Computed values

At the r2SCAN level, FeSc<sub>2</sub>C<sub>2</sub> (C2/m) shows a theoretical energy band gap of 0.0 eV.

According to r2SCAN, MoBiO<sub>4</sub> (P2<sub>1</sub>/c) has a formation enthalpy of -1.8 eV/atom.

According to RPBE, Zn<sub>3</sub>Mo (I4/mmm) has a RPBE adsorption energy of H of -0.14 eV, an energy of adsorption of OH (GGA-RPBE) of -0.65 eV and a difference in adsorption energy (H minus OH) calculated with the RPBE functional of 0.50 eV.

According to r2SCAN, the (100) surface of Sr23Hf4OsO32 (Cmmm) has a surface energy σ of 1.4 J/m².